DFT results

1. Rb₄FeSbCl₁₂ in P4/mmm, biaxially strained by -2% in the (001) plane: DFT (LDA) electronic DOS in a window of about ±0.4 eV centered on the Fermi energy 0.275 states/eV per atom, spin polarization P close to the Fermi level 12.46 %, max. atomic spin moment ms 3.835 μ_B